Calculated properties

compound	space group	method	occupation n_3d per Ni atom	barycentre of the filled part of the Ni 3d band referenced to the Fermi energy [eV]	occupation n_5d per Ir atom	barycentre of the filled part of the Ir 5d band referenced to the Fermi energy [eV]	occupation n_3d per Cu atom	barycentre of the filled part of the Cu 3d band referenced to the Fermi energy [eV]
Zn₂Cu₂IrNi₂	C2/m	r2SCAN	8.9	-1.81	8.4	-3.01	9.8	-3.19